{"compound": "Fe-Rh-Al compound FeRh2Al3", "space_group": "P4/mmm, No. 123", "system": "+3.6% shear strain between [100] and [001]", "method": "r2SCAN meta-GGA", "density of states within about 0.2 eV of the Fermi level [states/eV per atom]": 0.358, "energy relative to the unstrained cell [meV/atom]": 6.852, "shear stress [GPa]": 4.832}